Calculated properties

r2SCAN meta-GGA run on Sn2Rh3Nb in Imma finished: states at Fermi level with spin-orbit coupling = 0.38 per eV per atom
r2SCAN meta-GGA run on Sn12MgLa4 in Im-3m, recoil-free γ-ray resonance absorption by tin-119 finished: mean isomer shift against CaSnO3 or SnO2 = 2.39 mm/s
r2SCAN meta-GGA run on GaZn4 in R-3m finished: field gradient Vzz (Ga) = -4.10 ×10²¹ V/m², field gradient's asymmetry (Ga) = 0.00, quadrupole coupling size (Ga) = 16.9 MHz, highest NQR line (Ga) = 8.47 MHz
r2SCAN meta-GGA run on AgPt2Sr2 in C2/c finished: states at the Fermi level = 0.31 per eV per atom
r2SCAN meta-GGA run on Y3PdGa12 in P4/mmm finished: plasma frequency = 4.70 eV, rms Fermi velocity = 6.71 ×10⁵ m/s, resistivity times mean free path = 16.2 ×10⁻¹⁶ Ω m², lowest plasma frequency = 3.69 eV, highest plasma frequency = 5.13 eV, resistivity times mean free path along best axis = 13.9 ×10⁻¹⁶ Ω m²
r2SCAN meta-GGA run on Mg5La2Ca in I4/mmm (remark: metallic, and in good metals electrons carry most of the heat) finished: bulk over shear modulus = 2.31, longitudinal sound speed = 4.00 km/s, transverse sound speed = 2.10 km/s, mean sound speed = 2.35 km/s, Debye temperature = 228 K, minimum lattice thermal conductivity = 0.48 W/(m K)
r2SCAN meta-GGA run on Ga9Ni2Sc3 in Immm finished: plasma frequency = 3.75 eV, rms Fermi velocity = 5.01 ×10⁵ m/s, resistivity times mean free path = 18.7 ×10⁻¹⁶ Ω m², lowest plasma frequency = 2.47 eV, highest plasma frequency = 4.28 eV, resistivity times mean free path along best axis = 14.7 ×10⁻¹⁶ Ω m²
r²SCAN+U run on MnK2Cl6 in Fm-3m finished: elastic constant (C11) = 26.5 GPa, elastic constant (C12) = 12.7 GPa, elastic constant (C44) = 11.7 GPa